Calculated properties

At the ωB97X-D3(BJ) level, the reactant complex of the gas-phase ligand exchange TaH(CH3)3Cl + BH3 → TaH2(CH3)3 + BH2Cl (singlet) shows a Mayer bond order of the extra hydrogen–boron bond connecting the two reactant fragments of 0.66 and a Hirshfeld group charge Q of the atoms originating from the first reactant of 0.12 e. At the ωB97M-V/SMD//B3LYP-D4 level, the aqueous-phase reaction of HF₂⁻ with SiH₂(SiH₃)-SiH₃ (Si cluster model) that breaks the Si-Si bond (with 1 more explicit water and 1 M etchant, adduct-forming associative path) (remark: this method missed its lab check; the change with temperature is unreliable; with so few waters the barrier may be far off) shows a maximum Gibbs energy rise from the reactants or any minimum to a later transition state at 80 °C of 117.5 kJ/mol and a common logarithm of the transition-state theory (TST) rate per bond per second in 1 molar etchant at 80 °C of -4.5. At the PBEsol on HSE06 geometries level, a nearest-neighbor P_Ge–Sb_Si pair in zinc-blende Si₀.₅Ge₀.₅ (an ordered alloy, charge +1, spin 1/2, about C3v symmetry, nucleus: Si with 4 Ge at 2.40 Å, 5.83 Å from the atom with the most spin, mean of 3 alike) shows a N↑ − N↓ in the atom's Voronoi cell of 0.014 electrons. According to rev-vdW-DF2, Al(CH3CH(CH2)CH3)3 adsorbed on Al/Ni-terminated NiAl(110) precovered with 1.8 acac per nm² (1.64 nm² cell, acac: acetylacetonate) has a smallest bond length between Al of the adsorbate and Ni of the surface of 2.45 Å, a d_min(Al_ads-Al_surf) of 2.88 Å, a smallest bond length between C of the adsorbate and Al of the surface of 2.13 Å, a maximum Al-C bond length within the adsorbate of 2.49 Å and a length of the longest C-C bond within the adsorbed species of 1.55 Å. According to r2SCAN, a Zn atom (bonded to 3 O; 3.77 Å from the defect) at an O vacancy holding one H (charge +1; as H on metal; the missing O was bonded to 4 Zn; nearest metals Zn at 1.9 Å, Zn at 2.0 Å, Zn at 2.1 Å, Zn at 2.1 Å and Zn at 3.5 Å) in amorphous In-Zn oxide (In:Zn = 1:5) (remark: such values missed their lab check; a learned potential made the glass) has a ⁶⁷Zn quadrupolar coupling constant C_Q of 51.1 MHz and an electric-field-gradient (EFG) asymmetry η of 0.44. At the r²SCAN on HSE06 geometries level, a nearest-neighbor Hᵢ–Hᵢ pair in rutile titanium dioxide (space group P4₂/mnm, no. 136) (charge 0, spin 1, about C1 symmetry, nucleus: O with 3 Ti at 1.87 to 2.03 Å, 7.12 Å from the atom with the most spin) (remark: the sign means little, as η is near 1) shows a ¹⁷O quadrupole coupling constant of 1.27 MHz. According to r²SCAN+rVV10, the band of the Al-O stretch of OH bonded to two Al (3 modes per cell) at the reacting site after the step O-SiMe3* + Al2Me6 → O-Al2Me5* + SiMe4 (earlier: SiMe3(NMe2) binds at O-H and loses NMe2 as HNMe2) on hydroxylated α-Al₂O₃(0001) surface with 15.3 bridging OH groups per nm² (1.4 nm² surface cell) (remark: such values missed their lab check in r2SCAN+rVV10; the product may have lower forms; less sure, as it couples to atoms that were held) has an ω_harm (lowest mode of the band) of 645 cm⁻¹, a highest harmonic frequency in the band of 687 cm⁻¹, a harmonic vibrational wavenumber for light polarised along the surface normal of 683 cm⁻¹ and a harmonic wavenumber for an electric field parallel to the surface of 672 cm⁻¹. According to LAK on r²SCAN geometries, an O atom (neighbours Ga at 1.86 Å (which has 4 O), Ga at 1.90 Å (4 O), Ga at 2.03 Å (5 O); 2.52 Å from the defect) at an O vacancy (charge +2; the missing O was bonded to 1 In and 2 Ga; nearest metals Ga at 2.6 Å, In at 2.6 Å, Ga at 2.8 Å, Ga at 3.0 Å and Ga at 3.2 Å) in amorphous In-Ga-Zn-O (In:Ga:Zn = 1:4:1) (remark: such values missed their lab check; a learned potential made the glass) has a C_Q(¹⁷O) of 5.27 MHz and an electric-field-gradient (EFG) asymmetry η of 0.45. At the PBEsol ΔSCF on r²SCAN+rVV10 geometries level, an F atom (bonded to Ti, and to Hf of the surface) of intact adsorbed TiF4 on amorphous HfO2 with 6.7 OH per nm² (coverage 0.84 per nm²) (remark: not checked against measurements; one small patch, and a learned potential made the glass; partly dissociated, with a bond stretched by over 18%; a bond of the surface opens) shows a ΔBE(F 1s) vs. F bonded to Ti in TiF₄(g) of -3.11 eV. At the r²SCAN+rVV10 level, perovskite BaTiO3 with 2 N for O and 1 O vacancy in 8 formula units (lowest arrangement found, stress-free, space group P1) (remark: not checked against measurements) shows an average Ba–ligand bond length of 2.833 Å, a minimum Ba bond distance d_min of 2.688 Å, an effective coordination number (ECoN) of Ba of 11.3, a largest barium shift from the ideal position of 0.12 Å, an average Ti–ligand bond length of 1.950 Å and a minimum Ti bond distance d_min of 1.791 Å. According to binary-encounter-Bethe (BEB) theory on Hartree-Fock orbitals with an ωB97M-V threshold, gaseous AlMe2(CH2tBu) (name: dimethyl(neopentyl)aluminium) (remark: this method missed its lab check) has a total electron ionization (EI) cross-section maximum of 22.4 Å². At the r2SCAN level, an O atom (bonded to 2 In and 1 Ga at 1.82 to 2.15 Å) in amorphous In-Ga-Zn oxide (In:Ga:Zn = 3:2:1) (defect-free, quenched sample 5) (remark: such values missed their lab check; a learned potential made the glass) shows a C_Q(¹⁷O) of 3.67 MHz and an electric-field-gradient (EFG) asymmetry η of 0.30.